DFT results

DFT (r2SCAN) run on Sc-Ir-In compound ScIr2In (Fm-3m, no. 225) finished: near-Fermi-level density of states (DOS, window half-width ≈ 0.2 eV) = 0.179 states/eV per atom, Fermi-surface average of v_F = 4.358 10⁵ m/s, elastic modulus C44 = 115.8 GPa, Poisson's ratio (Voigt–Reuss–Hill average) = 0.331, longitudinal wave speed c_L in a polycrystal = 4.628 km s⁻¹, S-wave velocity of the polycrystalline material = 2.328 km s⁻¹
hybrid DFT (HSE06) run on Ta2RuAl (Immm) finished: near-Fermi-level density of states (DOS, window half-width ≈ 0.2 eV) = 0.516 states/eV per atom, Fermi-surface average of v_F = 4.947 10⁵ m/s
HSE03 run on barium tantalum tin oxide Ba2TaSnO6 (P4/mmm, no. 123), 4 GPa finished: near-Fermi-level density of states (DOS, window half-width ≈ 0.2 eV) = 0.092 states/eV per atom
r²SCAN+rVV10+SOC run on magnesium cadmium tin selenide MgCd2Sn2Se5 (R3m, no. 160) finished: near-Fermi-level density of states (DOS, window half-width ≈ 0.2 eV) = 0.025 states/eV per atom
DFT (LDA) run on Mg-Cu-Pd-Au compound MgCuPdAu (Pmmm, no. 47) finished: near-Fermi-level density of states (DOS, window half-width ≈ 0.2 eV) = 0.197 states/eV per atom, Fermi-surface average of v_F = 8.176 10⁵ m/s
GFN1-xTB (tight binding) run on 3R-NbS2, (0001) plane strained biaxially by -1% (remark: doubtful: it relaxed to a cell whose proportions differ from the given one's by over 8%) finished: near-Fermi-level density of states (DOS, window half-width ≈ 0.2 eV) = 1.358 states/eV per atom, Fermi-surface average of v_F = 1.203 10⁵ m/s, strain energy E_s = 0.923 meV atom⁻¹, half-trace of the in-plane stress tensor (compression negative) = -1.438 GPa
DFT (LDA) run on cobalt cadmium germanide Co2Cd2Ge (P-3m1, no. 164) finished: near-Fermi-level density of states (DOS, window half-width ≈ 0.2 eV) = 0.763 states/eV per atom
mBEEF run on Mo-Ir-Rh compound Mo2IrRh (Pmm2, no. 25) finished: near-Fermi-level density of states (DOS, window half-width ≈ 0.2 eV) = 0.689 states/eV per atom, Fermi-surface average of v_F = 5.409 10⁵ m/s
DFT (r2SCAN) run on Fe3Si (Fm-3m), -2.4% uniaxial strain along [001] finished: near-Fermi-level density of states (DOS, window half-width ≈ 0.2 eV) = 0.732 states/eV per atom, Fermi-surface average of v_F = 4.021 10⁵ m/s, electron spin polarization in an energy window around E_F = -43.88 %, maximum spin magnetic moment on a single atom = 2.660 Bohr magnetons, strain energy E_s = 0.881 meV atom⁻¹, σ_uniaxial (tensile > 0) = -0.970 GPa; vs measured: unstrained Fe3Si (Cu2MnAl type, Fm-3m): ordered moment 2.15 μB (for Fe, Fe II site)
LDA+U run on La3As2Bi (P-3m1, no. 164) finished: near-Fermi-level density of states (DOS, window half-width ≈ 0.2 eV) = 0.220 states/eV per atom
hybrid DFT (HSE06) run on La-In compound La3In2 (Immm, no. 71), (010) plane strained biaxially by -3.6% finished: near-Fermi-level density of states (DOS, window half-width ≈ 0.2 eV) = 0.607 states/eV per atom, strain energy E_s = 21.08 meV atom⁻¹, half-trace of the in-plane stress tensor (compression negative) = -3.022 GPa
r²SCAN+SOC run on vanadium molybdenum nitride VMoN (P4/nmm, no. 129), fixed NbMoN cell finished: near-Fermi-level density of states (DOS, window half-width ≈ 0.2 eV) = 0.632 states/eV per atom
AM05 run on AuCu (P-6m2) finished: near-Fermi-level density of states (DOS, window half-width ≈ 0.2 eV) = 0.312 states/eV per atom, Fermi-surface average of v_F = 10.93 10⁵ m/s
r²SCAN+SOC run on Ca-La-Ir compound CaLa2Ir (R3m, no. 160), 6 GPa finished: near-Fermi-level density of states (DOS, window half-width ≈ 0.2 eV) = 1.087 states/eV per atom, Fermi-surface average of v_F = 2.705 10⁵ m/s
SCAN+rVV10 run on Sc4SiGeS2 (I-4m2, no. 119) finished: near-Fermi-level density of states (DOS, window half-width ≈ 0.2 eV) = 0.175 states/eV per atom
HISS run on HfNbCGa (P6_3mc, no. 186), fixed HfNbCSn cell finished: near-Fermi-level density of states (DOS, window half-width ≈ 0.2 eV) = 0.246 states/eV per atom